the reaction TiCpCl3(g) + 4 SiH2I2(g) → TiSi2(s) + CpH(g) + 3/2 SiCl2(g) + 1/2 SiI2(g) + 7 HI(g) was studied in RPBE//rev-vdW-DF2 (remark: this method missed its lab check, putting depositions too far uphill), where its electronic energy of reaction equals 7.60 eV, its ΔG_rxn (200 °C, each gas at 1 bar) equals 4.11 eV, its ΔG_rxn (300 °C, each gas at 1 bar) equals 3.46 eV and its ΔG_rxn (400 °C, each gas at 1 bar) equals 2.81 eV. the reaction Rh(CH2CHCH2)3(g) + 18 HCOOH(g) → Rh(s) + 27 CO(g) + 33/2 H2(g) + 9 H2O(g) was studied in rev-vdW-DF2 (remark: this method missed its lab check, putting depositions too far uphill), where its electronic energy of reaction equals 28.44 eV, its ΔG_rxn (200 °C, each gas at 1 bar) equals 1.17 eV, its ΔG_rxn (300 °C, each gas at 1 bar) equals -3.51 eV and its ΔG_rxn (400 °C, each gas at 1 bar) equals -8.20 eV. Within RPBE//rev-vdW-DF2, the reaction 1/2 [RhCl(CO)2]2(g) + 4/3 SiH3CH3(g) → RhSi(s) + 1/3 SiHCl3(g) + 2 CO(g) + 11/6 H2(g) + 4/3 CH3(g) (remark: this method missed its lab check, putting depositions too far uphill) is found to have an electronic energy of reaction of 2.10 eV, a ΔG_rxn (200 °C, each gas at 1 bar) of -0.48 eV, a ΔG_rxn (300 °C, each gas at 1 bar) of -0.94 eV and a ΔG_rxn (400 °C, each gas at 1 bar) of -1.41 eV. Within optB88-vdW//rev-vdW-DF2, the reaction Ir(acac)(CO)2(g) + 1/2 SiH4(g) → Ir(s) + 1/2 SiH3OC(CH3)(CHC(CH3)(O))(g) + 2 CHCOH(g) + 1/2 CO2(g) (acac: acetylacetonate) (remark: this method missed its lab check, putting depositions too far uphill) is found to have an electronic energy of reaction of 4.99 eV, a ΔG_rxn (200 °C, each gas at 1 bar) of 3.62 eV, a ΔG_rxn (300 °C, each gas at 1 bar) of 3.36 eV and a ΔG_rxn (400 °C, each gas at 1 bar) of 3.09 eV. the reaction Ru(dmbd)(CO)3(g) + 3 [Al(N(CH3)2)3]2(g) → RuAl6(s) + dmbd(g) + 9 HN(CH3)2(g) + 9 CH3NCH2(g) + 3 CO(g) (dmbd: 2,3-dimethylbutadiene) was studied in RPBE//rev-vdW-DF2 (remark: this method missed its lab check, putting depositions too far uphill), where its electronic energy of reaction equals 13.67 eV, its ΔG_rxn (200 °C, each gas at 1 bar) equals -1.99 eV, its ΔG_rxn (300 °C, each gas at 1 bar) equals -4.99 eV and its ΔG_rxn (400 °C, each gas at 1 bar) equals -7.96 eV. 4 IrCl(CO)3 (g) + 14 SiH3Cl (g) → Ir4Si5 (s) + 9 SiCl2 (g) + 12 CO (g) + 21 H2 (g) was studied in r2SCAN+rVV10//rev-vdW-DF2 (remark: this method missed its lab check, putting depositions too far uphill), where its electronic energy of reaction equals 12.68 eV, its ΔG_rxn (200 °C, each gas at 1 bar) equals -3.24 eV, its ΔG_rxn (300 °C, each gas at 1 bar) equals -6.19 eV and its ΔG_rxn (400 °C, each gas at 1 bar) equals -9.16 eV. Within rev-vdW-DF2, the reaction Ti(N(CH3)2)3Cp(g) + 2 [Al(N(CH3)2)3]2(g) → Al3Ti(s) + AlCp(g) + 15 CH3NCH2(g) + 15/2 H2(g) (remark: this method missed its lab check, putting depositions too far uphill) is found to have an electronic energy of reaction of 26.25 eV, a ΔG_rxn (200 °C, each gas at 1 bar) of 8.25 eV, a ΔG_rxn (300 °C, each gas at 1 bar) of 5.10 eV and a ΔG_rxn (400 °C, each gas at 1 bar) of 1.93 eV. Within RPBE//rev-vdW-DF2, the reaction Co(iPr-amd)2(g) + 2/3 Si3H8(g) → CoSi2(s) + 2 CH3CCH(g) + 4 CH3CN(g) + C2H4(g) + 23/3 H2(g) (iPr-amd: N,N'-diisopropylacetamidinate) (remark: this method missed its lab check, putting depositions too far uphill) is found to have an electronic energy of reaction of 6.49 eV, a ΔG_rxn (200 °C, each gas at 1 bar) of -4.22 eV, a ΔG_rxn (300 °C, each gas at 1 bar) of -6.08 eV and a ΔG_rxn (400 °C, each gas at 1 bar) of -7.94 eV. Within RPBE//rev-vdW-DF2, the reaction RhCl(PF3)2(g) + 2 Al(CH3)3(g) → RhAl(s) + Al(CH3)2Cl(g) + 2 PF3(g) + 4 CH3(g) (remark: this method missed its lab check, putting depositions too far uphill) is found to have an electronic energy of reaction of 3.49 eV, a ΔG_rxn (200 °C, each gas at 1 bar) of 0.47 eV, a ΔG_rxn (300 °C, each gas at 1 bar) of -0.07 eV and a ΔG_rxn (400 °C, each gas at 1 bar) of -0.60 eV. Within rev-vdW-DF2, the reaction Mo(PhEt)2(g) + 32 N2O(g) → Mo(s) + 16 CO2(g) + 10 H2(g) + 32 N2(g) (PhEt: ethylbenzene) (remark: this method missed its lab check, putting depositions too far uphill) is found to have an electronic energy of reaction of -71.08 eV, a ΔG_rxn (200 °C, each gas at 1 bar) of -91.09 eV, a ΔG_rxn (300 °C, each gas at 1 bar) of -94.59 eV and a ΔG_rxn (400 °C, each gas at 1 bar) of -98.18 eV. Within RPBE//rev-vdW-DF2, the reaction Pt(CH3)2(cod)(g) + SiH4(g) → PtSi(s) + 5 C2H2(g) + 6 H2(g) (cod: 1,5-cyclooctadiene) (remark: this method missed its lab check, putting depositions too far uphill) is found to have an electronic energy of reaction of 10.14 eV, a ΔG_rxn (200 °C, each gas at 1 bar) of 2.59 eV, a ΔG_rxn (300 °C, each gas at 1 bar) of 1.29 eV and a ΔG_rxn (400 °C, each gas at 1 bar) of -0.03 eV. the reaction TiBr4(g) + 1/2 H2(g) + NH3(g) → TiN(s) + 4 HBr(g) was studied in rev-vdW-DF2 (remark: this method missed its lab check, putting depositions too far uphill), where its electronic energy of reaction equals 1.91 eV, its ΔG_rxn (200 °C, each gas at 1 bar) equals 0.74 eV, its ΔG_rxn (300 °C, each gas at 1 bar) equals 0.57 eV and its ΔG_rxn (400 °C, each gas at 1 bar) equals 0.39 eV. the reaction Ru(cymene)(chd)(g) + 32 H2O(g) → Ru(s) + 16 CO2(g) + 43 H2(g) (chd: 1,3-cyclohexadiene, cymene: p-cymene) was studied in r2SCAN+rVV10//rev-vdW-DF2 (remark: this method missed its lab check, putting depositions too far uphill), where its electronic energy of reaction equals 19.33 eV, its ΔG_rxn (200 °C, each gas at 1 bar) equals -1.75 eV, its ΔG_rxn (300 °C, each gas at 1 bar) equals -4.55 eV and its ΔG_rxn (400 °C, each gas at 1 bar) equals -7.47 eV. the reaction Ni(CH2CHCH2)Cp(g) + 2 SiH4(g) → NiSi2(s) + 4 C2H2(g) + 5 H2(g) was studied in optB88-vdW//rev-vdW-DF2 (remark: this method missed its lab check, putting depositions too far uphill), where its electronic energy of reaction equals 6.80 eV, its ΔG_rxn (200 °C, each gas at 1 bar) equals 2.27 eV, its ΔG_rxn (300 °C, each gas at 1 bar) equals 1.46 eV and its ΔG_rxn (400 °C, each gas at 1 bar) equals 0.62 eV. Within RPBE//rev-vdW-DF2, the reaction Co(Me-amd)2(g) + Al(C2H5)3(g) → CoAl(s) + 2 CH3CN(g) + 4 C2H4(g) + 2 HCN(g) + 9/2 H2(g) (Me-amd: N,N'-dimethylacetamidinate) (remark: this method missed its lab check, putting depositions too far uphill) is found to have an electronic energy of reaction of 4.76 eV, a ΔG_rxn (200 °C, each gas at 1 bar) of -3.35 eV, a ΔG_rxn (300 °C, each gas at 1 bar) of -4.74 eV and a ΔG_rxn (400 °C, each gas at 1 bar) of -6.14 eV. Within optB88-vdW//rev-vdW-DF2, the reaction TaF5(g) + 5 [Al(CH3)2Cl]2(g) → Ta(s) + 5 Al(CH3)2F(g) + 5 Al(CH3)Cl2(g) + 5 CH3(g) (remark: this method missed its lab check, putting depositions too far uphill) is found to have an electronic energy of reaction of 14.57 eV, a ΔG_rxn (200 °C, each gas at 1 bar) of 6.59 eV, a ΔG_rxn (300 °C, each gas at 1 bar) of 5.10 eV and a ΔG_rxn (400 °C, each gas at 1 bar) of 3.63 eV.